| formula | symmetry | functional | result |
|---|---|---|---|
| Rb3Sr2NpSe6 | C2/m | r2SCAN+rVV10 | Np spin moment magnitude (with SOC) 2.42 μB |
| C17H16N4O2 | No. 2 | r2SCAN+rVV10 | m_e* at 3° from a 1.1 m_e; effective electron mass at 8° to the [01−1] direction 3.2 m_e; effective electron mass at 6° to the [011] direction 6.0 m_e |
| LaAc(AsO4)2 | No. 119 | r2SCAN | O 2p orbital occupancy per atom 4.9; normalized first moment of the occupied O 2p projected density of states about the VBM -1.77 eV |
| Pb2UO5 | No. 15 | r2SCAN+SOC | spin-splitting energy ΔE (VB) 0.00 meV; VB spin-splitting coefficient α 0.00 eV Å; CB spin splitting 0.00 meV; linear spin-splitting coefficient of the conduction band 0.00 eV Å |